Task: estimate the r2SCAN+rVV10 result for the 121Sb Mössbauer resonance in Sr3GaSb (C2/m, no. 12).
Answer: Sb isomer shift relative to InSb 1.22 mm/s, quadrupolar coupling constant at the Sb nucleus -3.06 mm/s, Sb-site Vzz 6.98 ×10²¹ V/m² and (Vxx − Vyy)/Vzz at the Sb site 0.39

Q: What does r2SCAN give for NaLiRhF5 (C2/c, no. 15)?
A: The electron effective mass me* along the c direction is 1.1 m₀ and the me*[010] is 25 m₀.

Task: estimate the r2SCAN result for CuInF5 (C2/c, no. 15).
Answer: elastic modulus c44 30.6 GPa, elastic modulus c55 63.8 GPa, elastic modulus c66 20.8 GPa, elastic modulus c15 58.6 GPa, elastic modulus c25 -23.8 GPa and elastic modulus c35 -15.9 GPa

Q: What does r2SCAN give for γ-Au5Zn8 (I-43m)?
A: The ε2^inter(3 eV) is 14 and the ε2^inter(5 eV) is 3.4.

Task: estimate the r2SCAN result for BaCuPdF6 (C2, no. 5).
Answer: incompressibility 58 GPa

Task: estimate the r2SCAN+rVV10 result for CsFeScTe3 (P21/m, no. 11).
Answer: separation of the two highest valence bands in the VBM spin channel 0.22 eV

Q: What does r2SCAN+rVV10 give for BaAgP (Cmcm, no. 63)?
A: The ΔE_hull is 94 meV/atom, the energy of cohesion is 3.78 eV/atom and the theoretical density is 5.63 g cm⁻³.

Q: What does r2SCAN+rVV10 give for BaSrRhAs (Amm2, no. 38)?
A: The CIELAB lightness is 75, the CIELAB a* is 2, the b* is 10 and the C* is 10.